β-Si$_{3}$N$_{4}$(0001) with surface densities of 6.0 nm⁻² for NH$_{2}$ and 6.0 nm⁻² for NH, gain peak (mostly the antisymmetric C-H stretch of CH3 bonded to Si) in the infrared difference spectrum (after less before, reacting groups only, field normal to the surface, 20 cm-1 line width) of the step N-H* + SiMe3(NMe2) → N-SiMe2(NMe2)* + CH4, 1.5 nm² surface cell by r2SCAN+rVV10 (remark: such values missed their lab check in r2SCAN+rVV10; the product may have lower forms) → ν̃_harm 3092 1/cm